Calculated properties

formula; system; functional; remark; result
outward diffusion of F at the Co/Si-terminated CoSi2(110) surface; the most weakly bound atom of an adsorbed layer of 4.9 F atoms/nm² (4 per cell), with the others left on the surface, from its most stable site 2.15 to 4.3 Å deep to that up to 2.15 Å deep; rev-vdW-DF2; "not checked against measurements; metastable, as a structure with another adatom moved lies lower"; "overall barrier (without zero-point energy) 0.78 eV; zero-point correction to the barrier -0.02 eV; rate prefactor (300 °C) 6e+12 s⁻¹"
InF₃(011̄2); ligand transfer F* + Al(C2H5)3 → C2H5* + AlF(C2H5)2, which hands C2H5 to a top In atom (originally bonded to 6 F), 1.17 nm² surface cell; RPBE//r²SCAN+rVV10; "r2SCAN+rVV10 missed its lab check on barriers; a lower path may exist; a more strongly bound state lies off this path; the saddle may be that of another motion"; overall barrier (largest rise from any state to a later one, desorption included) 0.40 eV